Computed values

Calculations on a Be–Fe defect pair (Be<sub>Ga</sub>–Fe<sub>Ga</sub>) in β-Ga<sub>2</sub>O<sub>3</sub> in #12 (charge -1, spin 5/2, on the Ga site with 4 O at a mean 1.84 Å and the Ga site with 6 O at a mean 2.00 Å, about C1 symmetry, nucleus: Ga with 6 O at 1.92 to 2.18 Å, 2.94 Å from the atom with the most spin) with DD-PBE0 on HSE06 geometries yield a ⁶⁹Ga nuclear quadrupole coupling eQV_zz/h of 10.8 MHz and a Voronoi spin population of the atom of 0.002 electrons. Calculations on a Mn–Zn defect pair (Mn<sub>Ga</sub>–Zn<sub>Ga</sub>) in wurtzite GaN in #186 (charge 0, spin 3/2, about Cs symmetry, nucleus: Ga with 4 N at 1.94 to 1.95 Å, 3.22 Å from the atom with the most spin, mean of 2 alike) with PBEsol on HSE06 geometries yield a ⁶⁹Ga nuclear quadrupole coupling eQV_zz/h of 4.57 MHz and a Voronoi spin population of the atom of 0.017 electrons.